First-principles data

(-111)-oriented monoclinic HfO₂ after surface hydroxylation (2.3 × 10¹⁴ terminal and 2.3 × 10¹⁴ bridging OH groups/cm²), surface Hf atom (bonded to 6 O, and to I of the adsorbate; 1.9 Å below the adsorbate-free surface's top heavy atom) beside intact adsorbed HI, coverage 0.76 per nm² by PBEsol ΔSCF on r2SCAN+rVV10 geometries (remark: its lab check passed, but had no case like this; at best metastable, as a reacted form is lower; less sure for a transition metal in a compound) → Hf 4f7/2 CLS relative to the substrate component 0.14 eV